{"formula": "AgCuAl", "sg": "P-6m2, no. 187", "xc": "r2SCAN", "ρ_calc [g/cm3]": 7.532, "mean NN distance [Å]": 2.567, "unit-cell edge length a [Å]": 4.276, "cell length c [Å]": 2.762, "mean Al-site bond distance (CN = 3) [Å]": 2.469}
{"formula": "Zn2GaAl2", "sg": "P2/m", "case": "on the lattice of Mg2GaAl2", "xc": "r2SCAN", "mean density of states in a window of roughly ±0.2 eV centred on E_F [states/eV per atom]": 0.378, "ħω_p (directional average) [eV]": 10.16, "direction-averaged ρλ [10⁻¹⁶ Ω m²]": 6.744}